DFT results

Task: estimate the BLYP result for 15R-silicon carbide (#160) (+0.75% [11-20]/[1-100] shear strain).
Answer: directional harmonic mean hole mass ⟨1/mh*⟩⁻¹ 0.778 m₀
In the lab, unstrained SiC (phase not stated) shows a hole mass of 1 m_e (mean value).

Q: What does rev-vdW-DF2 give for O1-nickel dioxide (#164) (remark: doubtful: it relaxed to a cell whose proportions differ from the given one's by over 8%)?
A: The directional harmonic mean hole mass ⟨1/mh*⟩⁻¹ is 3.396 m₀.

Q: What does DFT (PBEsol) give for AgAlTiSe4 (I-4) (remark: doubtful)?
A: The directional harmonic mean hole mass ⟨1/mh*⟩⁻¹ is 1.077 m₀.

Q: What does DFT (PBEsol) give for orthorhombic tantalum(V) nitride (ε = +3% along [001], all other strain components zero)?
A: The directional harmonic mean hole mass ⟨1/mh*⟩⁻¹ is 0.530 m₀, the elastic strain energy is 13.42 meV/atom and the uniaxial stress (+ tensile, − compressive) is 11.20 GPa.

Q: What does r2SCAN meta-GGA give for triclinic BaSbH (#1) ((010) plane strained biaxially by +3%)?
A: The directional harmonic mean hole mass ⟨1/mh*⟩⁻¹ is 0.593 m₀.

Q: What does r2SCAN meta-GGA give for CaNbNO2 (I4/mcm)?
A: The directional harmonic mean hole mass ⟨1/mh*⟩⁻¹ is 0.376 m₀.

Task: estimate the r2SCAN+D3(BJ) result for monoclinic Li2HgSiSSe3 (#8) (remark: doubtful).
Answer: directional harmonic mean hole mass ⟨1/mh*⟩⁻¹ 1.065 m₀

Q: What does DFT (PBEsol) give for trigonal InAl5N6 (#156)?
A: The directional harmonic mean hole mass ⟨1/mh*⟩⁻¹ is 0.778 m₀.